DFT results

Crystal	Symmetry	System	Functional	Electron affinity [eV]
Ba2BiTaO6	C2/m	(001) surface, top layer half a layer of Bi, then O, from the bulk band edges	HSE06	0.2